RbGaTe2 [I4/mcm] was studied in r²SCAN, where its V/N equals 34.8 Å^3/atom.